DFT results

Q: What does r²SCAN-D4//ωB97X-D3(BJ) give for the product complex of the gas-phase oxygen transfer MoO2I2 + CO → MoOI2 + CO2 (singlet state) (remark: not checked against measurements; spin-contaminated)?
A: The ΔH_298 with respect to the isolated reactants is 62.3 kJ mol⁻¹.

Task: estimate the PW6B95-D3(BJ)//ωB97X-D3(BJ) result for the pre-reactive complex for HfCl$_{4}$ + Si(OH)(NH$_{2}$)$_{3}$ → Hf(OSi(NH$_{2}$)$_{3}$)Cl$_{3}$ + HCl (gas phase) (singlet; second reactant: a molecular model of a silanol on nitride; surface modeled: silicon nitride) (remark: not checked against measurements).
Answer: ΔH_298 with respect to the isolated reactants -133.5 kJ mol⁻¹

Q: What does r²SCAN-D4//ωB97X-D3(BJ) give for a reaction intermediate of TiCl$_{4}$ + BH$_{3}$ → TiHCl$_{3}$ + BH$_{2}$Cl (ligand exchange, gas phase) (S = 0, new bonds formed and old bonds not yet broken) (remark: not checked against measurements)?
A: The ΔH_298 with respect to the isolated reactants is -65.2 kJ mol⁻¹.

Q: What does r²SCAN-D4//ωB97X-D3(BJ) give for the post-reaction complex of the ligand exchange TiCl$_{4}$ + AlH$_{3}$ → TiHCl$_{3}$ + AlH$_{2}$Cl in the gas phase (singlet state) (remark: not checked against measurements)?
A: The ΔH_298 with respect to the isolated reactants is -81.5 kJ mol⁻¹.